DFT results

Formula; System; Functional; Remark; Result
an O vacancy with 2 N in place of 2 O beside it near the interface of amorphous SiO2 on amorphous InGaZnO4 (model 2); 1.2 Å into the amorphous InGaZnO4 from interface 1; HISS; "one site in one model; includes a wider rearrangement of the stack; the same calculation in HSE06 missed its lab check"; "ε(+3/+1) − E_VBM, a-InGaZnO4 1.04 eV; ε(+1/0) − E_VBM, a-InGaZnO4 1.90 eV"
N_O with added F near the a-Al2O3/a-InGaZnO4 interface; depth in a-InGaZnO4 = 2.5 Å, relative to interface 1; TASK; "one site in one model; a metastable level in HSE06; the glass itself may hold the carrier; includes a wider rearrangement of the stack; the same calculation in HSE06 missed its lab check"; ε(+1/0) − E_VBM, a-InGaZnO4 0.87 eV